Compound & Space group & System & lab value & Functional & Remark & Result \\
\hline
Li4CdN2 & C2/m & +2.4% biaxial strain in the (0001) plane & - & PBE0-1/3 & doubtful & extinction coefficient at 589 nm 0.000 \\
PbSe2 & Pbcn & - & - & DFT (r2SCAN) & doubtful & extinction coefficient at 589 nm 1.114 \\
Ag2HgSnS2Se2 & Fmm2 & - & - & DFT (LDA) & doubtful & extinction coefficient at 589 nm 0.998 \\
KBaHgSb & P42/mmc & - & - & N12-SX & doubtful & extinction coefficient at 589 nm 2.427 \\
orthorhombic germanium monosulfide & - & - & - & hybrid DFT (HSE06) & doubtful & extinction coefficient at 589 nm 0.025 \\
LiHfPtGa & F-43m & - & - & hybrid DFT (HSE06) & doubtful: two programs disagree under PBEsol & extinction coefficient at 589 nm 0.000; refractive index at 193 nm 2.518; extinction coefficient at 193 nm 2.326 \\
4H-germanium & - & [11-20], [1-100] shear strain component = +4.5% & unstrained Ge (diamond, Fd-3m): refractive index = 4 (300 K) & AM05 & - & extinction coefficient at 589 nm 1.832; refractive index at 193 nm 0.832; extinction coefficient at 193 nm 2.610 \\
Ag4Mg5Tl & P4/mmm & +4.5% isotropic strain within the (001) plane & - & DFT (r2SCAN) & doubtful & extinction coefficient at 589 nm 4.721 \\
ordered Cd0.8Zn0.2S & I-4m2 & -2.4% isotropic strain within the (001) plane & - & DFT-PBEsol & doubtful & extinction coefficient at 589 nm 0.268 \\
ordered ZnSe0.125Te0.875 & Pmm2 & [100], [001] shear strain component = +2.4% & - & DFT (r2SCAN) & doubtful & extinction coefficient at 589 nm 0.117; extinction coefficient at 193 nm 2.281 \\
As4Se2S3 & C2/c & ε_[100] = -1.2%, uniaxial & - & MGGAC & doubtful & extinction coefficient at 589 nm 0.327 \\
Pb4SSe2Te & Fmmm & - & - & DFT (r2SCAN) & doubtful & extinction coefficient at 589 nm 1.933 \\
Na2CdGeS4 & Pmn21 & - & - & DFT (r2SCAN) & doubtful & extinction coefficient at 589 nm 0.000 \\
Tl4CdHgSi2Te8 & P-42m & - & - & MVS & doubtful & extinction coefficient at 589 nm 0.384 \\
Co2Pt & Cm & - & - & DFT-PBEsol & doubtful & extinction coefficient at 589 nm 4.658; extinction coefficient at 193 nm 1.552 \\
Hf3NbC2Si2 & P-6m2 & - & - & DFT-PBEsol & doubtful: two programs disagree under PBEsol & extinction coefficient at 589 nm 2.601 \\